First-principles data

At the AM05 level, Ga2BP3 in I-4m2 shows a me* of 0.33 m₀.
According to DFT-PBEsol, CaO in Cmcm has a calculated minimum direct band gap of 3.433 eV. In experiments on CaO (phase not stated), the smallest direct gap is 6.88 eV (2 K, at X).